{"compound": "Se2Zr", "space_group": "P2_1/m", "method": "HSE06", "volume [Å3/atom]": 23.3}
{"compound": "KMg2RbSb2", "space_group": "P4mm", "method": "HLE17", "electron band mass [m_0]": 0.31}